SiCl$_{4}$ adsorbed on the Si-precovered (13.7 nm⁻²), Co/Si-terminated (100) surface of CoSi (lateral cell area: 1.17 nm²) was studied in rev-vdW-DF2, where its Cl-Si bond length within the adsorbate equals 2.04 Å.
Within r2SCAN, Al$_{3}$Ta (I4/mmm) (D0₂₂, shear on (001) along [010] at 4 GPa confining pressure, other stresses relaxed, stress and strain zeroed at the hydrostatic state) is found to have a strain enthalpy (at 21% shear strain) of 225.6 meV/atom.
Al on the Si site at the (111) twin boundary in MnP-type NiSi (segregant areal density 0.88 nm^-2) was studied in r2SCAN + Landauer transport (remark: this method missed its lab check on pure metals' clean boundaries; the solute hardly binds there; the solute's site lies off the boundary plane; may not be converged), where its specific resistance added to the clean boundary's equals -0.010 fΩ m², its specific resistance equals 1.55 fΩ m², its mean electron reflection probability equals 48.6 % and its Landauer conductance per area equals 0.3144 ×10¹⁵ S/m².
Within r2SCAN with a full core hole, an O atom (of a hydroxyl; neighbours Ga at 1.93 Å (which has 4 O), In at 2.36 Å (6 O), Zn at 2.44 Å (5 O); H at 0.967 Å; 0.97 Å from the defect) at interstitial H (charge +1; as a hydroxyl; nearest metals Ga at 2.5 Å, Zn at 2.7 Å, In at 2.9 Å, Ga at 3.0 Å and In at 3.0 Å) in reduced-density amorphous InGaZnO$_{4}$ (ρ = 5.24 g cm⁻³) (broadening of 1 eV, energy axis shifted so the ZnO peak matches experiment) (remark: not checked against measurements; a learned potential made the glass) is found to have a peak cross-section of the O K-edge absorption (1st of 3 peaks) of 1.14 Mb, a peak cross-section of the O K-edge absorption (2nd of 3 peaks) of 1.06 Mb and a peak cross-section of the O K-edge absorption (3rd of 3 peaks) of 0.36 Mb.
the aqueous reaction Si(CH3)(NH2)2(NHSiH3) + H2O2 → Si(CH3)(NH2)2(OOH) + SiH3(NH2) (undissociated molecules at 1 mol/L in pure water, no explicit solvent) was studied in ωB97M-V/C-PCM//B3LYP-D4 (remark: checked against only a few measurements), where its Gibbs energy of reaction at 25 °C equals -31.0 kJ/mol.
single Pb atom on freestanding pristine monolayer 1H-MoSe$_{2}$ (adsorbed state, 81-atom supercell of the sheet) was studied in HSE06+rVV10 on r2SCAN+rVV10 geometries, where its highest filled level relative to the vacuum (on the atom's side) equals -4.60 eV and its lowest empty level relative to the vacuum (on the atom's side) equals -3.73 eV.
Within r2SCAN, an O atom (bonded to 3 Ga and 1 Zn; 3.34 Å from the defect) at an O vacancy holding one H (charge +1; as H on metal; the missing O was bonded to 3 Ga; nearest metals Ga at 1.8 Å, Ga at 1.8 Å, Ga at 2.0 Å, Zn at 2.9 Å and Ga at 3.0 Å) in non-crystalline Ga-Zn oxide of metal composition Ga:Zn = 5:1 (remark: such values missed their lab check; a learned potential made the glass) is found to have a quadrupole coupling C_Q of ¹⁷O of 2.62 MHz and a field-gradient asymmetry η of 0.31.
An O atom (bonded to 4 Hf at 2.10 to 2.33 Å; 2.4 Å from the defect's centre; 4.1 Å into the monoclinic HfO2(010) from the electrode's outer plane) at H on O's site (1.8 Å into the monoclinic HfO2(010) from the electrode's outer plane) in a stack of m-HfO$_{2}$(010) sandwiched by Mo(110) electrodes was studied in PBEsol ΔSCF on r2SCAN geometries (remark: atoms' shifts narrowly missed their lab check; one small model of the interface; atoms move off their sites), where its core-level O 1s binding-energy shift (relative to the same atom without the defect) equals -0.12 eV, its initial-state part of the O 1s shift (relative to the same atom without the defect) equals -0.11 eV and its final-state (screening) part of the O 1s shift (relative to the same atom without the defect) equals -0.01 eV.
The etch step (*Si)(*SiH)2SiH + F2(g) → (*Si)(*SiH)2SiF + HF(g) (F2 replacing H) on Si(110):H (1 H per top Si) (1.25 nm² slab model) was studied in HSE06-D3(BJ)//r2SCAN+rVV10 with a ωB97M-V cluster correction (remark: r2SCAN+rVV10 missed its lab check on barriers; a lower path may exist; for an etchant aimed at that atom, though a free one may go elsewhere; no saddle was found; the molecule's second half may instead land elsewhere or escape), where its overall barrier (largest rise from any state to a later one, desorption included) equals 0.10 eV.
Within PBEsol on HSE06 geometries, a Si dangling bond (backed by two Si and one O) (charge 0; spin moment 1 μB; 0.5 Å into the Si from the interface; nearest its centre are Si at 0.0 Å, O at 1.7 Å and Si at 2.4 Å) in a stack of HfO$_{2}$/Si(001) interface (remark: atoms' shifts narrowly missed their lab check; one small model of the interface) is found to have an initial-state Si 2p binding-energy shift caused by the defect (one atom 0.0 Å from the defect's centre) of 0.17 eV, an initial-state O 1s binding-energy shift caused by the defect (one atom 1.7 Å from the defect's centre) of 0.07 eV, an initial-state Si 2p binding-energy shift caused by the defect (mean over 2 atoms 2.4 Å from the defect's centre) of 0.07 eV, an initial-state Si 2p binding-energy shift caused by the defect (one atom 3.1 Å from the defect's centre) of 0.02 eV, an initial-state O 1s binding-energy shift caused by the defect (one atom 3.4 Å from the defect's centre) of 0.01 eV and an initial-state Si 2p binding-energy shift caused by the defect (one atom 3.6 Å from the defect's centre) of 0.04 eV.
a regular Ge-Ge bond with added H near the interface of nitrided GeO$_{2}$ on Ge(001) (in the germanium, 1.1 Å away from interface 2) was studied in r2SCAN (remark: one site in one model; one charge is only metastable; the passivant doesn't stay bonded at the defect; the defect moves or rebonds away from this site; the same calculation in HSE06 missed its lab check), where its transition level above valence band of Ge (+1/0) equals 0.37 eV.
Ni on Ga's site at the Ga core of the perfect 60° dislocation in GaAs (F-43m) (Burgers vector 1/2⟨110⟩, line along ⟨110⟩, glide plane (111), core structure: glide set, with a 5/7 ring and a single period, one defect per 16.0 Å of line) was studied in r2SCAN, where its distance from Ni to its nearest atom (in the bulk, charge -1) equals 2.35 Å, its Löwdin charge of Ni (in the bulk, charge -1) equals 0.81 e and its Hirshfeld moment of Ni (in the bulk, charge -1) equals 1.25 μB.